Calculated properties

According to r²SCAN on r²SCAN+rVV10 geometries, an unsupported 8-cation-layer (011) slab cleaved from ferroelectric o-HfO$_2$ (Pca21) (polar axis c, with 1 × (OH⁻ added on the positive face and H⁺ added on the negative face) per 37 Å² cell) (remark: not checked against measurements; the bare film is only metastable) has a reaction energy ΔE per +/− charge pair deposited on the surfaces of the adsorbate-free slab, with H$_2$O as reactant (negative if downhill) of -2.995 eV.
According to PBEsol on r²SCAN+rVV10 geometries, an unsupported 6-cation-layer (010) slab cleaved from ferroelectric o-Hf$_{0.5}$Zr$_{0.5}$O$_2$ (Pca21) (polar axis c, Hf and Zr in alternate planes, with 4 H2O taken up on each face per 27 Å² cell) (remark: the same calculation in r2SCAN+rVV10 missed its lab check; the bare film is only metastable) has a reaction energy per H$_2$O taken up by the bare film (negative if exothermic) of -1.199 eV.
According to r²SCAN on r²SCAN+rVV10 geometries, a free-standing (011) film of 8 cation layers cut from polar orthorhombic (Pca21) ZrO2 (polar axis c, with 1 × (F⁻ added on the positive face and H⁺ added on the negative face) per 38 Å² cell) (remark: not checked against measurements; the bare film is only metastable) has a reaction energy ΔE per +/− charge pair deposited on the surfaces of the adsorbate-free slab, with HF as reactant (negative if downhill) of -3.279 eV.
According to LDA on r²SCAN+rVV10 geometries, an unsupported (001) nanosheet of 6 cation layers taken from the θ polymorph of Al$_2$O$_3$ (C2/m) (indexed on a 11.8 × 2.9 × 5.6 Å cell, 2×1 cell, with 1 H2O taken up on each face per 34 Å² cell) (remark: the same calculation in r2SCAN+rVV10 missed its lab check) has a reaction energy per H$_2$O taken up by the bare film (negative if exothermic) of -3.198 eV.